DFT results

Crystal, Symmetry, System, Theory, Formation energy [eV per atom]
Sr2NiGa5Si, Pmma, -, DFT-r2SCAN, -0.49
CaTiP2O6, P21, -, r2SCAN+U, -2.81
Pt3HgCd2, Cmcm, -, DFT-r2SCAN, -0.28
V2RuAg, P4/mmm, -, DFT-r2SCAN, -0.15
Ag3ZnO2, P21/m, -, DFT-r2SCAN, -0.51
TiSn2, P4/mmm, -, DFT-r2SCAN, -0.20
Na3Os5Pb2, P-3m1, -, DFT-r2SCAN, -0.03
Pt3RhO5, P42/mmc, -, DFT-r2SCAN, -0.38
LiBSe2O8, P-4, -, DFT-r2SCAN, -1.21
SrCr4N4, I4/m, -, DFT-r2SCAN, -0.72
ScBe4C2N, R3m, -, DFT-r2SCAN, -0.72
Bi3InTe6, P21/c, no spin, r2SCAN+rVV10, -0.30
GeSb, P-3m1, -, r2SCAN+rVV10, 0.10
Ag3ScZrTe5, C2/m, -, r2SCAN+rVV10, -0.70
MgPd, P4/mmm, -, DFT-r2SCAN, -0.72
K2SiC23N(PF6)F6, P1, -, r2SCAN+rVV10, -1.25